First-principles data

211 MAX phase vanadium aluminium carbide
functional: LAK
lattice constant a: 2.898 Å
lattice constant c: 13.219 Å
experiment: a = 2.91, c = 13.19 Å (MAX phase)